DFT results

formula, space group, case, method, mean nearest-neighbor separation [Å], mean distance d_avg of the 6 nearest atoms from the Nb site [Å]
Hf₂NbC₂N, "I4mm, #107", in the Hf₂ZrC₂N lattice, GGA-PBEsol, 2.270, 2.295